Calculated properties

Calculations on the (01-12) surface of CdF6Si (R-3) with r2SCAN yield an ionization energy of 9.89 eV.
With r²SCAN+rVV10, we obtain for NaScTe2 (R-3m) a cell volume per atom of 28.4 Å³/atom.
Calculations on the (001) surface of Pd3Sb (palladium antimonide) (Pmmn) with r2SCAN yield an E_vac − E_F of 4.81 eV.
Calculations on BeMgP4Si2 (I-4) with r²SCAN+rVV10 yield a volumetric mass density of 2.37 g/cm³, a decomposition energy (negative if stable) of 54 meV/atom and a cohesive energy per atom of 4.12 eV/atom.